Simulation summary

Crystal	Case	Functional	Remark	Initial-state O 1s binding-energy shift (relative to its element's mean in the defect-free film) [eV]	Initial-state O 1s binding-energy shift (relative to the same atom without the defect) [eV]
a-InGaZnO4 model prepared by cooling at 3 K/ps	O atom (bonded to 1 In, 1 Ga and 2 Zn; to 1 In, 1 Ga and 1 Zn without the defect; 2.92 Å from the defect) at an O vacancy holding one H (charge +1; as H on metal; the missing O was bonded to 1 In, 1 Ga and 2 Zn; nearest metals Zn at 1.7 Å, Zn at 1.8 Å, Ga at 2.1 Å, In at 3.0 Å and Zn at 3.2 Å)	DFT (r2SCAN)	not checked against measurements; a learned potential made the glass; includes a lasting rearrangement of the glass; without the cell's charged background, about 0.2 eV higher per unit of positive charge; with the core hole its sign may differ	0.62	0.34